Calculated properties

hydroxylated m-ZrO2(-111) with 4.5 × 10¹⁴ bridging OH/cm², reaction SiMe3(NMe2) → SiMe3* + NMe2* (SiMe3(NMe2) = (dimethylamino)trimethylsilane), 1.33 nm² surface unit cell by r2SCAN+rVV10 (remark: the saddle may be that of another motion) → Bader charge of the reacting Zr atom at the transition state 2.68 e, Bader charge of the reacting O atom at the transition state -1.37 e, Bader charge of the reacting Si atom at the transition state 2.99 e, Bader charge of the reacting N atom at the transition state -1.32 e